crystal  space group  functional  result
monoclinic AlGaZnTe2Se2  C2  r2SCAN+rVV10  electron DOS effective mass 0.63 m_0; effective DOS N_c (T = 300 K) 1.3e+19 cm⁻³; energy distance from the lowest conduction band to the next 0.34 eV; hole mass 0.43 m_0; hole DOS mass m_dh 1.3 m_0; effective density of states in the valence band at 300 K 3.6e+19 cm⁻³
monoclinic DyKRb2F6  P21/c  DFT-r2SCAN  electron DOS effective mass 0.54 m_0; effective DOS N_c (T = 300 K) 9.8e+18 cm⁻³; energy distance from the lowest conduction band to the next 1.77 eV; hole mass 48 m_0; hole DOS mass m_dh 33 m_0; effective density of states in the valence band at 300 K 4.7e+21 cm⁻³
monoclinic C8H8Cl2CoN4S2  C2/c  r2SCAN+rVV10  electron DOS effective mass 2.3 m_0; effective DOS N_c (T = 300 K) 8.7e+19 cm⁻³; splitting between the lowest CB and the next like-spin CB 0.00 eV; absolute energy difference between the majority- and minority-spin conduction band edges 0.27 eV; hole mass 34 m_0; hole DOS mass m_dh 10 m_0
C14H12CoN4  C2/c  r2SCAN+rVV10  electron DOS effective mass 17 m_0; effective DOS N_c (T = 300 K) 1.7e+21 cm⁻³; splitting between the lowest CB and the next like-spin CB 0.14 eV; hole mass 2.1 m_0; hole DOS mass m_dh 2.8 m_0; effective density of states in the valence band at 300 K 1.2e+20 cm⁻³
orthorhombic ZrCdCs2S4  Fddd  r2SCAN+rVV10  electron DOS effective mass 0.46 m_0; effective DOS N_c (T = 300 K) 7.9e+18 cm⁻³; energy distance from the lowest conduction band to the next 0.17 eV; hole mass 3.6 m_0; hole DOS mass m_dh 11 m_0; effective density of states in the valence band at 300 K 9.4e+20 cm⁻³
orthorhombic TiAg2K2Te4  C222  r2SCAN+rVV10  electron DOS effective mass 0.91 m_0; effective DOS N_c (T = 300 K) 2.2e+19 cm⁻³; energy distance from the lowest conduction band to the next 0.30 eV; hole mass 0.65 m_0; hole DOS mass m_dh 0.71 m_0; effective density of states in the valence band at 300 K 1.5e+19 cm⁻³
rhombohedral PdZn3Rb2F12  R-3m  DFT-r2SCAN  electron DOS effective mass 17 m_0; effective DOS N_c (T = 300 K) 1.8e+21 cm⁻³; energy distance from the lowest conduction band to the next 0.00 eV; hole mass 1.6 m_0; hole DOS mass m_dh 3.7 m_0; effective density of states in the valence band at 300 K 1.8e+20 cm⁻³
triclinic Ga2ZnTe2S2  P1  r2SCAN+rVV10  electron DOS effective mass 0.30 m_0; effective DOS N_c (T = 300 K) 4e+18 cm⁻³; energy distance from the lowest conduction band to the next 0.40 eV; hole mass 0.60 m_0; hole DOS mass m_dh 1.9 m_0; effective density of states in the valence band at 300 K 6.8e+19 cm⁻³
orthorhombic SrSiN2  Cmce  DFT-r2SCAN  electron DOS effective mass 0.71 m_0; effective DOS N_c (T = 300 K) 1.5e+19 cm⁻³; energy distance from the lowest conduction band to the next 0.42 eV; hole mass 0.97 m_0; hole DOS mass m_dh 1.4 m_0; effective density of states in the valence band at 300 K 4e+19 cm⁻³
Na3OI  Pm-3m  DFT-r2SCAN  electron DOS effective mass 0.30 m_0; effective DOS N_c (T = 300 K) 4.1e+18 cm⁻³; energy distance from the lowest conduction band to the next 1.41 eV; hole mass 4.2 m_0; hole DOS mass m_dh 8.0 m_0; effective density of states in the valence band at 300 K 5.7e+20 cm⁻³
monoclinic AsOF  Cc  r2SCAN+rVV10  electron DOS effective mass 1.9 m_0; effective DOS N_c (T = 300 K) 6.5e+19 cm⁻³; energy distance from the lowest conduction band to the next 0.38 eV; hole mass 2.0 m_0; hole DOS mass m_dh 4.4 m_0; effective density of states in the valence band at 300 K 2.3e+20 cm⁻³
RbPuVCl6  P-31c  r2SCAN+U+rVV10  electron DOS effective mass 15 m_0; effective DOS N_c (T = 300 K) 1.4e+21 cm⁻³; splitting between the lowest CB and the next like-spin CB 0.02 eV; hole DOS mass m_dh 24 m_0; effective density of states in the valence band at 300 K 2.9e+21 cm⁻³; E(VB) − E(VB−1) in the spin channel of the valence-band maximum 0.16 eV